With bond-order (force field), we obtain for ZnTe (applied [110]–[001] shear of +0.75%) a strain energy of 0.128 meV per atom and a shear stress of 0.185 GPa.
Calculations on Fe3Ga (space group Immm) (ε_[010] = +2%, uniaxial) with PET-OMat-S (machine-learned potential) yield a strain energy of 1.072 meV per atom and a uniaxial tensile stress (negative in compression) of 1.488 GPa.
Calculations on α-AgGaO2 (space group R-3m) (-3% biaxial strain in the (0001) plane, other dimensions held) with PET-OMAD-S (machine-learned potential) yield a strain energy of 23.36 meV per atom and a direction-averaged in-plane stress σ_ip (positive for tension) of -11.24 GPa.
Calculations on Cs2SeI4 (space group I4/mmm) (biaxial ε_∥ = +3%, (001) plane) with DFT-PBEsol yield a strain energy of 2.957 meV per atom and a direction-averaged in-plane stress σ_ip (positive for tension) of 0.297 GPa.
Calculations on chalcopyrite ZnSnAs2 (biaxial ε_∥ = -0.5%, (001) plane) with DFT (LDA) yield a strain energy of 0.381 meV per atom and a direction-averaged in-plane stress σ_ip (positive for tension) of -0.505 GPa.
Calculations on NaZnSeH (space group R-3m) (biaxial ε_∥ = +0.75%, (11-20) plane) with PET-OMAD-S (machine-learned potential) yield a strain energy of 0.392 meV per atom and a direction-averaged in-plane stress σ_ip (positive for tension) of 0.455 GPa.
With PET-OMAD-S (machine-learned potential), we obtain for ordered In0.25Al0.75P0.5As0.5 (space group P-4m2) (ε_[110] = +2%, uniaxial) a strain energy of 1.862 meV per atom and a uniaxial tensile stress (negative in compression) of 1.334 GPa.
Calculations on NbWSiC3 (space group P3m1) (biaxial ε_∥ = -1.6%, (10-10) plane) with PET-OMat-S (machine-learned potential) yield a strain energy of 6.839 meV per atom and a direction-averaged in-plane stress σ_ip (positive for tension) of -5.506 GPa.